Compound, Symmetry, System, Method, Remark, Result
elementary step WO₂Br* + * → WO₂* + Br* on W(110), -, -, harmonic transition-state theory on RPBE//rev-vdW-DF2, an earlier saddle may be higher, base-10 logarithm of the forward reaction rate constant in s⁻¹ at 200 °C 6.0; base-10 logarithm of the forward reaction rate constant in s⁻¹ at 300 °C 7.1; base-10 logarithm of the forward reaction rate constant in s⁻¹ at 400 °C 7.9; base-10 logarithm of the per-site reverse rate constant in s⁻¹ at 300 °C and unit coverages 2.2
clean Ru(0001), -, "reaction [C5H6O2]H* + Ti(NMe2)4 → [C5H6O2]Ti(NMe2)3* + HNMe2 (Ti(NMe2)4 = tetrakis(dimethylamido)titanium) at a full inhibitor layer of acetylacetone (enol) (bound by Hacac → C5H7O2* + ½ H2; 2.5 per nm²), less one molecule per cell,, 1.57 nm² of surface per supercell", r2SCAN+rVV10, -, d(H–N) of the reacting pair at the TS 1.04 angstrom; d(Ti–O) of the reacting pair at the TS 2.94 angstrom; d(O–H) of the reacting pair at the TS 2.13 angstrom; d(Ti–N) of the reacting pair at the TS 2.15 angstrom
a-HfO₂ with a surface OH coverage of 6.7 per nm², -, "reaction [C2F3O2]* + HfCl4 → Cl* + [C2F3O2]HfCl3* at a full inhibitor layer of CF3COOH (bound by CF3COOH + OH* → C2O2F3* + H2O; 4.2 per nm²), less one molecule per cell,, 10 Pa gas pressure, 1.19 nm² cell", transition-state theory on optB88-vdW//r2SCAN+rVV10, "not checked against measurements; an unconfirmed saddle; one patch of a glass that a learned potential made; the product can fall back, so it assumes a further step that takes 1 s; with estimated vibrations", "log10 of the net turnover frequency in s⁻¹ at 150 °C, neglecting competing reactions -7.8; log10 of the net turnover frequency in s⁻¹ at 250 °C, neglecting competing reactions -9.1; log10 of the net turnover frequency in s⁻¹ at 350 °C, neglecting competing reactions -9.9"
wurtzite Al0.75Sc0.25N with Si on 6.25% of the cation sites and compensating vacancies on 2.08% of the cation sites, -, "(0001) film at +3% biaxial strain, one quasi-random Al32Sc12Si3N48 cell, single domain", r2SCAN+rVV10, this method missed its lab check; functionals disagree widely, "d33,f along the film normal 21.03 pm/V"
"clean C(100)-(2×1) surface of diamond, with symmetric dimers, after uptake of 7.9 O atoms/nm²", -, "reaction O(g) → O(surface), periodic surface cell, 1.01 nm² in area", HSE06//r2SCAN+rVV10, "r2SCAN+rVV10 missed its lab check on metals; a rebuilt layer, which a real surface needn't reach; r2SCAN+rVV10's magnetism here may be an artefact", average reaction energy from zero to this coverage -5.45 eV
a-Al₂O₃ with a surface OH coverage of 7.2 per nm², -, "reaction O-H* + MoO2Cl2 → O-MoO2Cl* + HCl at a full inhibitor layer of CF3C2H4SH (bound by CF3C2H4SH + OH* → C3H4SF3* + H2O; 2.7 per nm²), less one molecule per cell,, 10 Pa gas pressure, 1.11 nm² cell", transition-state theory on HSE06-D3(BJ)//r2SCAN+rVV10, "not checked against measurements; from a constrained structure, not a true saddle; one patch of a glass that a learned potential made; the slab has a lower form; with estimated vibrations", "log10 of the first-order rate constant for reaction of the adsorbed species, in s⁻¹, at 400 °C 2.4"
MoP, P-6m2, "free-standing 3.98 nm thick (0001) film, 25 atomic layers, both faces Mo-terminated", PBEsol on rescaled r2SCAN geometries, -, "g(EF), electronic density of states per atom at the Fermi level 0.482 states/(eV atom)"
a-In–Ga–Zn–O with cation ratio In:Ga:Zn = 1:3:2, -, "H atom (of a hydroxyl; nearest O at 0.991 and 1.69 Å; its O has Ga at 1.90 Å (which has 4 O), Ga at 1.96 Å (4 O)) at interstitial H (charge -1; as a hydroxyl; nearest metals Ga at 2.4 Å, Ga at 2.5 Å, Ga at 2.5 Å, Ga at 2.7 Å and In at 3.3 Å)", r²SCAN, "such values missed their lab check, which had only other elements; a learned potential made the glass; it may ionize in a larger cell; metals trap two of the electrons, and in HSE06 such forms are almost never as stable as charge +1", ²H quadrupolar coupling constant (C_Q) 0.212 MHz; EFG asymmetry parameter η 0.10
amorphous InGaZnO4, -, "Zn atom (bonded to 4 O; 3.97 Å from the defect) at an O vacancy holding two H (charge 0; as two H on metals; the missing O was bonded to 1 In, 1 Ga and 1 Zn; nearest metals Ga at 1.9 Å, Zn at 2.3 Å, In at 2.5 Å, Ga at 2.8 Å and Ga at 3.1 Å)", r²SCAN, such values missed their lab check; a learned potential made the glass; includes a lasting rearrangement of the glass, ⁶⁷Zn NQCC (C_Q) 22.6 MHz; EFG asymmetry parameter η 0.66
stack of SiO2 on Si(001) (model 4), -, interface number 2, HSE, one small model of the interface; this method missed its lab check, "VBO, Si relative to a-SiO₂, Ev(Si) − Ev(a-SiO₂) 3.94 eV; conduction band offset, EC(a-SiO₂) − EC(Si) 2.40 eV"
Ir-on-Ir(211) thermal ALD with a CpIr(ethylene)2 half-cycle followed by the NH₃ half-cycle, -, "doses: 10 Pa for 2 s then 100 Pa for 10 s, with 5 s purges", a mean-field microkinetic model on RPBE//rev-vdW-DF2 (worse than guessing on published processes), "this model missed its lab check; every site acts as a step edge in the model; the precursor already loosens a ligand as it lands; the model has no sink for the precursor's carbon, so any that stays limits growth; no growth of Ir, with solid C favoured; that may be false, as this functional puts deposition too far uphill; not yet steady", net areal density of Ir atoms added per cycle at 100 °C 0.041 atoms/nm²
"Lu,Ta-codoped polar orthorhombic Hf₀.₅Zr₀.₅O₂ (Pca2₁) with 3.12% Lu and 3.12% Ta on the cation sites", -, "fully relaxed, one Hf₁₅Zr₁₅LuTaO₆₄ SQS, lowest unconstrained polarization switching pathway found for 32 f.u.", r2SCAN+rVV10, -, saddle-point volume per cation site 33.49 Å3; computed energy gap (at the transition state) 4.39 eV
non-polar orthorhombic (Pbcn) HfO2 with uncompensated vacancies on 3.12% of the O sites, -, unstrained Hf₃₂O₆₂ supercell, r²SCAN, not checked against measurements, ΔE vs. Pca2_1 50.7 meV per formula unit
a-In–Ga–Zn–O with cation ratio In:Ga:Zn = 4:2:3, -, "Zn atom (bonded to 5 O; to 4 O without the defect; 2.48 Å from the defect) at interstitial H (charge +1; as a hydroxyl; nearest metals Zn at 2.5 Å, Zn at 2.5 Å, In at 2.5 Å, Ga at 2.8 Å and Ga at 2.8 Å)", r²SCAN, such values missed their lab check; a learned potential made the glass, ⁶⁷Zn NQCC (C_Q) 30.3 MHz; EFG asymmetry parameter η 0.69
α-quartz SiO2, P3221, "As on Si's site next to N on O's site, charge -1, spin 1/2, about C1 symmetry, nucleus: Si with 4 O at 1.61 to 1.62 Å, 3.14 Å from the atom with the most spin", HSE, this charge is never the stable one; the isotropic part lacks core polarization, ²⁹Si HFC Axx (principal value of smallest magnitude) -22.8 MHz; median-magnitude eigenvalue of A(²⁹Si) -22.9 MHz; silicon-29 hyperfine interaction along the principal axis of strongest coupling -26.9 MHz
"clean Si(001)-2×1, strained by +3.0% in its plane", -, "reaction C (adatom) + Si (top layer) → C (top layer) + Si (adatom) (an adatom's exchange into the top layer), 2.51 nm² cell", transition-state theory on rev-vdW-DF2//r2SCAN+rVV10, not checked against measurements; a bare dimer is flat rather than buckled in some state; on this stretched face a flat dimer may be lower, log10 of the rate constant in s⁻¹ at 400 °C 6.5; log10 of the rate constant in s⁻¹ at 600 °C 8.0; log10 of the rate constant in s⁻¹ at 800 °C 9.0; log10 of the rate constant in s⁻¹ at 1000 °C 9.7
amorphous In-Ga oxide (In:Ga = 1:1), -, "Ga atom (bonded to 4 O; 3.04 Å from the defect) at an O vacancy (charge 0; the missing O was bonded to 2 In and 1 Ga; nearest metals In at 1.8 Å, In at 2.3 Å, Ga at 3.0 Å, Ga at 3.1 Å and Ga at 3.3 Å)", r²SCAN, "such values missed their lab check; a learned potential made the glass; the sign means little, as η is near 1", ⁷¹Ga C_Q -12.3 MHz; EFG asymmetry parameter η 0.90
a-In–Ga–Zn–O with cation ratio In:Ga:Zn = 1:2:1, -, "O atom (bonded to 1 Ga and 2 Zn; 2.87 Å from the defect) at an O vacancy (charge +2; the missing O was bonded to 3 Ga; nearest metals Ga at 2.5 Å, Ga at 2.7 Å, Ga at 3.3 Å, Zn at 3.3 Å and Zn at 3.4 Å)", HSE06 on r2SCAN geometries, such values missed their lab check; a learned potential made the glass; includes a lasting rearrangement of the glass, electric quadrupole coupling constant C_Q of the O-17 nucleus 4.44 MHz
*SiCl₂N(CH₃)₂ → *N(CH₃)₂ + *SiCl₂ on the Si-terminated (101̄2) facet of NbSi₂, -, -, RPBE//rev-vdW-DF2, not checked against measurements, ΔrE for separately adsorbed species 0.13 eV
CF₃COOH on clean monoclinic WO₃(001), -, "not dissociated, surface concentration 0.92E14 cm-2", HSE06-D3//r2SCAN+rVV10, not checked against measurements, "adsorption energy, defined as E(adsorbate/surface) − E(surface) − E(free adsorbate) -1.02 eV"
gas-phase reaction PtCl2(CO)2 → PtCl(CO)2 + Cl, -, -, a collision-limit estimate on r2SCAN-D4//PBE0-D3(BJ) with Lindemann falloff, not checked against measurements, log10 of the upper-bound first-order rate constant (s⁻¹) at 300 °C under 100 Pa of N₂ -11.8
W(110)–amorphous SiO₂–W(110) junction with O added at an areal density of 1.8 nm⁻², -, model's 3 O atoms bonded to one Si and one W in the amorphous SiO2 in a stack, PBEsol on r2SCAN geometries, "atoms' shifts narrowly missed their lab check; one small model of the interface; the stack has a lower, rebuilt form; the shift's zero is unsure by a few tenths of an eV", "average initial-state contribution to the O 1s binding-energy shift, measured from the mean line 3 to 5.5 Å into the amorphous SiO₂ from the metal -0.19 eV; lowest O 1s binding energy shift in the initial-state approximation, relative to the average binding energy in amorphous SiO₂ at 3–5.5 Å from the metal -0.39 eV; maximum O 1s initial-state CLS with respect to the average line position 3–5.5 Å from the metal in a-SiO₂ -0.06 eV"
Ti at the Σ9 (114)[1-10] symmetric tilt grain boundary in bcc Mo, -, "substituting for Mo 1.9 Å from the boundary plane, one solute atom per 0.84 nm²", r²SCAN, this method missed its lab check, E_seg relative to a substitutional site in bulk Mo (negative if bound) 0.24 eV
"calcium-doped Hf₀.₅Zr₀.₅O₂, monoclinic P21/c polymorph, 3.12% cation-site substitution, 1.56% of O sites vacant as compensation", -, "in-plane lattice fixed to the polar phase's (001) plane at -2% biaxial strain, most stable orientation of this phase, one Zr₁₆Hf₁₅CaO₆₃ special quasirandom structure", DFT-LDA, not checked against measurements, mean static relative permittivity at constant strain 17.4; clamped out-of-plane static dielectric constant with the long axis normal to the film and the 2-fold axis in-plane 14.9; tr(ε∞)/3 5.11; smallest principal component of the clamped static dielectric tensor 14.7; middle eigenvalue of the static dielectric tensor at fixed strain 18.3; highest principal static k value at fixed strain 19.3